Simulation summary

When a 2-atom Fe cluster on α-cristobalite SiO2(101) with 4.9 F per nm² (lowest form found, unreacted with the surface) is calculated with HSE06+D3(BJ)//r2SCAN+rVV10 (remark: the same calculation in r2SCAN+rVV10 missed its lab check; rests on an intact structure that is metastable against reacting with the surface; the flat form isn't level), the binding energy per atom relative to isolated adatoms (positive = bound) is 0.43 eV, the binding energy of one atom to the rest of the adsorbed cluster, relative to an isolated adatom (positive if bound) is 0.86 eV and the cluster binding energy per atom with respect to atoms in vacuum (> 0 if bound) is 0.65 eV.
When a 5-atom Ag nanocluster on β-Si3N4(10-10) whose surface holds 4.5 NH2 and 4.5 NH per nm² (most stable cluster geometry obtained, surface reaction not included) is calculated with rev-vdW-DF2 (remark: the same calculation in r2SCAN+rVV10 missed its lab check), the binding energy per atom relative to isolated adatoms (positive = bound) is 1.17 eV, the binding energy of one atom to the rest of the adsorbed cluster, relative to an isolated adatom (positive if bound) is 0.83 eV, the formation energy per atom with respect to bulk metal is 1.06 eV, the cluster binding energy per atom with respect to atoms in vacuum (> 0 if bound) is 1.71 eV and the reaction energy for dissociation into adsorbed fragments of 3 and 2 atoms is 0.47 eV.
When a 2-atom Ti cluster on bare Ge(100), with buckled dimers (p(2×2)) (lowest form found, including any reaction with the surface) is calculated with rev-vdW-DF2 (remark: the same calculation in r2SCAN+rVV10 missed its lab check; an atom lies within the surface; includes the cost of raising sunken adatoms to the surface; it reacts with the surface, and a lower structure may well be missing), the binding energy per atom relative to isolated adatoms (positive = bound) is -0.32 eV.
When a 6-atom Sn cluster on CH3-terminated Si(111), with one CH3 per top-layer Si atom (most stable cluster geometry obtained, surface reaction not included) is calculated with rev-vdW-DF2 (remark: the same calculation in r2SCAN+rVV10 missed its lab check), the binding energy per atom relative to isolated adatoms (positive = bound) is 2.35 eV, the reaction energy for dissociation into adsorbed fragments of 4 and 2 atoms is 3.77 eV and the reaction energy for dissociation into adsorbed fragments of 3 and 3 atoms is 4.39 eV.
We ran HSE06+D3(BJ)//r2SCAN+rVV10 on a cluster of 4 antimony atoms on an octahedrally coordinated (1T) SnS2 monolayer (most stable cluster geometry obtained, surface reaction not included) (remark: the same calculation in r2SCAN+rVV10 missed its lab check) and found that its binding energy per atom relative to isolated adatoms (positive = bound) is 1.66 eV, its cluster binding energy per atom with respect to atoms in vacuum (> 0 if bound) is 2.50 eV and its reaction energy for dissociation into adsorbed fragments of 2 and 2 atoms is 3.39 eV.
When Ti_3 cluster on the bare TiSi2(001) surface of the C54 phase (best structure found, including reacted configurations) is calculated with r2SCAN+rVV10 (remark: this method missed its lab check; may include a change of the surface itself; it reacts with the surface, and a lower structure may well be missing; the thin slab distorts; the surface is metastable, as it has a lower form), the binding energy per atom relative to isolated adatoms (positive = bound) is -2.08 eV, the formation energy per atom with respect to bulk metal is -0.25 eV and the cluster binding energy per atom with respect to atoms in vacuum (> 0 if bound) is 5.12 eV.
We ran r2SCAN+rVV10 on In_4 on TiN(111):NH, with NH in all sites of the next N layer (most stable cluster geometry obtained, surface reaction not included) (remark: this method missed its lab check; an idealized termination) and found that its binding energy per atom relative to isolated adatoms (positive = bound) is -0.24 eV, its binding energy of one atom to the rest of the adsorbed cluster, relative to an isolated adatom (positive if bound) is -0.35 eV, its cluster binding energy per atom with respect to atoms in vacuum (> 0 if bound) is 1.76 eV and its reaction energy for dissociation into adsorbed fragments of 2 and 2 atoms is -0.49 eV.
When a 2-atom In cluster on bare GaAs(110) (lowest form found, unreacted with the surface) is calculated with PBEsol (remark: the same calculation in r2SCAN+rVV10 missed its lab check; the flat form isn't level), the binding energy per atom relative to isolated adatoms (positive = bound) is 0.19 eV, the binding energy of one atom to the rest of the adsorbed cluster, relative to an isolated adatom (positive if bound) is 0.37 eV and the cluster binding energy per atom with respect to atoms in vacuum (> 0 if bound) is 2.26 eV.
We ran PBEsol on the InP(110)-supported Rh_3 cluster (bare support) (best structure found, including reacted configurations) (remark: the same calculation in r2SCAN+rVV10 missed its lab check; an atom lies within the surface; it reacts with the surface, and a lower structure may well be missing) and found that its binding energy per atom relative to isolated adatoms (positive = bound) is 0.72 eV and its formation energy per atom with respect to bulk metal is 0.09 eV.
When a 5-atom Ta cluster on bare rutile TiO2(110) (lowest form found, unreacted with the surface) is calculated with r2SCAN+rVV10 (remark: this method missed its lab check; rests on an intact structure that is metastable against reacting with the surface; depends on the slab's thickness), the binding energy per atom relative to isolated adatoms (positive = bound) is 1.29 eV, the binding energy of one atom to the rest of the adsorbed cluster, relative to an isolated adatom (positive if bound) is 1.53 eV, the formation energy per atom with respect to bulk metal is 1.51 eV, the cluster binding energy per atom with respect to atoms in vacuum (> 0 if bound) is 6.79 eV and the reaction energy for dissociation into adsorbed fragments of 3 and 2 atoms is 2.47 eV.